Computed values

r2SCAN+rVV10 run on EuPSn (No. 129), neutral vacancy on the P sublattice, P-rich chemical potentials finished: formation energy = 1.81 eV
r2SCAN meta-GGA run on pyrochlore yttrium dititanate, neutral vacancy on the Y sublattice, Y-rich chemical potentials finished: formation energy = 12.70 eV
r2SCAN meta-GGA run on AlNTi2 (No. 160), neutral vacancy on the Ti sublattice, under Ti-rich growth conditions, 3a site at x = 0, y = 0, z = 0.22 finished: formation energy = 3.54 eV
r2SCAN meta-GGA run on cubic niobium-three-tin, neutral vacancy on the Nb sublattice, Nb-rich chemical potentials finished: formation energy = 2.04 eV
r2SCAN+rVV10 run on InSSb (No. 12), neutral vacancy on the In sublattice, In-rich chemical potentials finished: formation energy = 2.23 eV
r2SCAN+U run on columbite-type nickel(II) niobate, neutral vacancy on the O sublattice, Wyckoff position 8d at (0.08, 0.12, 0.91), in the O-rich limit finished: formation energy = 5.92 eV
r2SCAN+rVV10 run on As2La4SeSi (No. 10), neutral vacancy on the Si sublattice, Si-rich chemical potentials finished: formation energy = 1.41 eV
r2SCAN meta-GGA run on Ag3In2O12P3 (No. 15), neutral vacancy on the O sublattice, 8f site at (0.14, 0.07, 0.33), O-rich conditions finished: formation energy = 3.60 eV